Simulation summary

Compound & Functional & Remark & Allen-Feldman thermal conductivity at 300 K [W/(m K)] & Thermal diffusivity at 300 K [mm²/s] \\
\hline
amorphous Nb$_{0.35}$Ti$_{0.35}$Zr$_{0.3}$O$_{2.17}$ & r²SCAN+rVV10 & a learned potential made the glass; this method failed its lab check; its conductivities tend to be low & 0.954 & 0.397 \\
amorphous As$_{0.12}$Se$_{0.88}$ & r²SCAN+rVV10 & a learned potential made the glass; this method failed its lab check; its conductivities tend to be low & 0.137 & 0.107 \\
amorphous CaO–Al$_{2}$O$_{3}$–BaO–Y$_{2}$O$_{3}$–B$_{2}$O$_{3}$–MgO (50.4 mol% CaO, 27.3 mol% Al$_{2}$O$_{3}$, 9.2 mol% BaO, 2.2 mol% Y$_{2}$O$_{3}$, 4.8 mol% B$_{2}$O$_{3}$, 6.2 mol% MgO) & r²SCAN+rVV10 & a learned potential made the glass; this method failed its lab check; its conductivities tend to be low & 0.896 & 0.410 \\
amorphous Sn$_{0.78}$Zn$_{0.15}$Ga$_{0.07}$O$_{1.81}$ & r²SCAN+rVV10 & a learned potential made the glass; this method failed its lab check; its conductivities tend to be low & 0.797 & 0.321 \\
amorphous zirconium lanthanum oxynitride (La/(Zr+La) = 0.05, N/(N+O) = 0.2) & r²SCAN+rVV10 & a learned potential made the glass; this method failed its lab check; its conductivities tend to be low & 0.993 & 0.409 \\
amorphous Ga$_{0.74}$Sn$_{0.26}$O$_{1.63}$ & r²SCAN+rVV10 & a learned potential made the glass; this method failed its lab check; its conductivities tend to be low & 0.889 & 0.345 \\
amorphous 62.2SnO2–34.2ZnO–3.6Al2O3 (mol%) & r²SCAN+rVV10 & a learned potential made the glass; this method failed its lab check; its conductivities tend to be low & 0.824 & 0.321 \\
amorphous Al$_{0.73}$Nb$_{0.27}$O$_{1.77}$ & r²SCAN+rVV10 & a learned potential made the glass; this method failed its lab check; its conductivities tend to be low & 1.14 & 0.472 \\
amorphous Si83N17 at 2.543 g/cm³ & r²SCAN+rVV10 & a learned potential made the glass; this method failed its lab check; its conductivities tend to be low & 0.787 & 0.431 \\
amorphous Al$_{0.66}$La$_{0.34}$O$_{1.5}$ & r²SCAN+rVV10 & a learned potential made the glass; this method failed its lab check; its conductivities tend to be low & 0.908 & 0.401 \\
amorphous Al$_{0.71}$Ti$_{0.29}$O$_{1.65}$ & r²SCAN+rVV10 & a learned potential made the glass; this method failed its lab check; its conductivities tend to be low & 1.41 & 0.551 \\
amorphous Zn$_{0.28}$Ga$_{0.27}$In$_{0.23}$Sn$_{0.22}$O$_{1.47}$ & r²SCAN+rVV10 & a learned potential made the glass; this method failed its lab check; its conductivities tend to be low & 0.793 & 0.311 \\